At the PBEsol level, rhombohedral AlAg (space group R$\bar{3}$m, No. 166) ((0001)-plane biaxial strain: +2.4%) shows a density of states within about 0.2 eV of the Fermi energy of 0.356 states/eV per atom, an average v$_F$ of 10.11 10⁵ m/s, a strain energy of 9.257 meV atom⁻¹ and a mean in-plane normal stress in the tension-positive convention of 3.819 GPa.
At the PBE level, trigonal Ga$_2$NP (space group P3m1, No. 156) ((0001) biaxial strain, ε$_∥$ = +2%, ε$_⊥$ = 0) shows a density of states within about 0.2 eV of the Fermi energy of 0.083 states/eV per atom, a strain energy of 9.058 meV atom⁻¹ and a mean in-plane normal stress in the tension-positive convention of 4.280 GPa.
At the LDA level, tetragonal Sn$_2$CdPb$_2$Te$_5$ (space group P4mm, No. 99) (remark: doubtful) shows a density of states within about 0.2 eV of the Fermi energy of 0.306 states/eV per atom.
According to PBE+SOC, cubic MoPbO$_3$ (cell parameters taken from BaMoO$_3$) has a density of states within about 0.2 eV of the Fermi energy of 0.475 states/eV per atom.
At the PBE+D3(BJ) level, alpha′-InAg$_3$ (space group Pm$\bar{3}$m, No. 221) ((111)-plane biaxial strain: +0.8%) (remark: doubtful) shows a density of states within about 0.2 eV of the Fermi energy of 0.301 states/eV per atom and a strain energy of 0.287 meV atom⁻¹.
At the PBEsol level, tetragonal CuSi$_2$ (space group I4/mcm, No. 140) shows a density of states within about 0.2 eV of the Fermi energy of 0.413 states/eV per atom.
At the vdW-DF-cx level, hexagonal bismuth diselenide (space group P6$_3$/mmc, No. 194) shows a density of states within about 0.2 eV of the Fermi energy of 0.790 states/eV per atom.
At the rVV10 level, rhombohedral Ni$_4$GeSi$_3$ (space group R3, No. 146) ((0001)-plane biaxial strain: +2.4%) shows a density of states within about 0.2 eV of the Fermi energy of 0.366 states/eV per atom.
At the LDA level, PtNi3Ge2Si2 (space group Pm) shows a density of states within about 0.2 eV of the Fermi energy of 0.311 states/eV per atom.
According to RPBE, orthorhombic Ti$_3$HfN$_2$ (space group Amm2, No. 38) (uniaxial [010] strain of -0.5%) has a density of states within about 0.2 eV of the Fermi energy of 0.503 states/eV per atom, a strain energy of 0.331 meV atom⁻¹ and a σ (uniaxial, tension positive) of -1.468 GPa.
According to PBEsol, monoclinic Ni$_2$Pt$_2$GeSi$_3$ (space group Pm, No. 6) has a density of states within about 0.2 eV of the Fermi energy of 0.241 states/eV per atom.
According to LDA, B11 AgTi (uniaxial [100] strain of -0.75%) has a density of states within about 0.2 eV of the Fermi energy of 0.469 states/eV per atom, an average v$_F$ of 3.857 10⁵ m/s, a strain energy of 0.762 meV atom⁻¹ and a σ (uniaxial, tension positive) of -1.239 GPa.
At the PBEsol level, InGaN2 (space group P4/mmm) (at 10 GPa) (remark: doubtful) shows a density of states within about 0.2 eV of the Fermi energy of 0.086 states/eV per atom.
According to LAK, RuPdNi2Ge4 (space group Pm) (+1.5% biaxial strain in the (001) plane) has a density of states within about 0.2 eV of the Fermi energy of 0.341 states/eV per atom.
According to PBEsol, MnP-type iron monophosphide (space group Pnma, No. 62) ((001)-plane biaxial strain: +4.5%) (remark: doubtful) has a density of states within about 0.2 eV of the Fermi energy of 0.345 states/eV per atom.
According to PBE, Gd2CuO4 (space group I4/mmm) (+3% biaxial strain in the (001) plane) (remark: doubtful) has a density of states within about 0.2 eV of the Fermi energy of 0.150 states/eV per atom and a spin polarization near E$_F$ of 24.40 %.
According to r2SCAN, ZrVCN (space group P4/mmm) (remark: doubtful) has a density of states within about 0.2 eV of the Fermi energy of 0.646 states/eV per atom and an average v$_F$ of 4.217 10⁵ m/s.
According to PBEsol, monoclinic Pb$_2$Sn$_3$Si (space group Cm, No. 8) has a density of states within about 0.2 eV of the Fermi energy of 0.145 states/eV per atom.
According to r2SCAN, orthorhombic Ta$_2$S$_5$ (space group Cmmm, No. 65) has a density of states within about 0.2 eV of the Fermi energy of 0.504 states/eV per atom.
At the r2SCAN level, NbN (space group Fm-3m) shows a density of states within about 0.2 eV of the Fermi energy of 0.475 states/eV per atom.
At the r2SCAN level, TaNbC2 (space group P4/mmm) (at 5 GPa) shows a density of states within about 0.2 eV of the Fermi energy of 0.318 states/eV per atom and an average v$_F$ of 9.075 10⁵ m/s.
At the RPBE level, tetragonal ScInN$_2$ (space group P4/mmm, No. 123) (cell parameters taken from YScN$_2$) (remark: doubtful) shows a density of states within about 0.2 eV of the Fermi energy of 0.012 states/eV per atom.
In the lab, TaN (hexagonal) shows a Young's modulus of 590 GPa. According to r2SCAN, hexagonal tantalum mononitride (space group P6$_3$mc, No. 186) has a density of states within about 0.2 eV of the Fermi energy of 0.172 states/eV per atom, an average v$_F$ of 2.544 10⁵ m/s, a Hill-averaged shear modulus G$_H$ of 79.47 GPa, an E$_{VRH}$ of 216.6 GPa, an energy relative to the P$\bar{6}$2m phase of 453.1 meV atom⁻¹ and a Voigt-Reuss-Hill Poisson ratio ν$_{VRH}$ of 0.363.
According to LDA (VWN), rhombohedral WNb (space group R$\bar{3}$m, No. 166) has a density of states within about 0.2 eV of the Fermi energy of 1.191 states/eV per atom and an average v$_F$ of 4.871 10⁵ m/s.